| formula | symmetry | system | method | remark | specific surface energy [J m-2] |
|---|---|---|---|---|---|
| GaAg<sub>2</sub>BS<sub>4</sub> | I-4 | (100) surface, film 8.2 angstroms in thickness | PET-MAD-S 1.6 (machine-learned potential) | - | 0.63 |
| Zn<sub>3</sub>Mg<sub>2</sub>Se<sub>5</sub> | I-4m2 | (100) surface, film 6.1 angstroms in thickness | PET-MAD-S 1.6 (machine-learned potential) | - | 0.52 |
| VMnRbBr<sub>6</sub> | P312 | (11-20) surface, film 6.7 angstroms in thickness | r2SCAN | doubtful: the reference from which the result counts may be unsound | 0.09 |
| OsNaO<sub>3</sub> | Pnma | (001) surface, film 10.6 angstroms in thickness | HSE06 | doubtful: it includes the strain energy of another functional's geometry | 1.11 |
| CoZr<sub>3</sub>Ge<sub>2</sub> | Pnma | (001) surface, film 10.4 angstroms in thickness | PET-OMat-S (machine-learned potential) | - | 1.51 |
| InAg<sub>4</sub>Au | Cmmm | (100) surface, film 8.2 angstroms in thickness | r2SCAN | - | 0.96 |
| MgYPdAg | F-43m | (110) surface, 21.6 Å film | rVV10 | doubtful: it includes the strain energy of another functional's geometry | 1.09 |
| ZnTa<sub>2</sub>Ti<sub>2</sub> | Fmmm | (100) surface, film 3.5 angstroms in thickness | HSE06 | doubtful: it includes the strain energy of another functional's geometry | 2.19 |
| V<sub>5</sub>Nb | P-3m1 | (10-10) surface, film 14.8 angstroms in thickness | AM05 | doubtful: it includes the strain energy of another functional's geometry | 3.04 |
| Ta7Mo | I4/mmm | (100) surface, 9.2 Å film | HSE06 | doubtful: it includes the strain energy of another functional's geometry | 2.63 |
| Ga<sub>2</sub>HfY<sub>2</sub> | P4/mbm | (100) surface, film 10.9 angstroms in thickness | PET-OMAD-S (machine-learned potential) | - | 1.47 |
| Cu<sub>8</sub>AgPt<sub>3</sub> | C2/m | (001) surface, film 6.4 angstroms in thickness | PBEsol | doubtful: the cells may differ in a second way, such as a distortion that only some of them made, so their differences needn't come from the stated change | 1.77 |